Formula	Space group	Theory	Result
Rb$_4$RhSbBr$_{12}$	#123	r2SCAN+rVV10	electronic density of states N(E$_F$) with SO coupling 0.29 per eV per atom
La$_2$Ir$_4$SnAs$_3$	#115	DFT (r2SCAN)	lightness in the CIE L*a*b* color space 72; redness (a*) 3; b* (CIELAB color) -1; C* 3